Simulation summary

r2SCAN+rVV10 gives tetragonal LaIn14As [P4/mmm] (anion: As) a ΔE_rxn for hydrolytic decomposition yielding AsH3 of -0.78 eV per H₂O.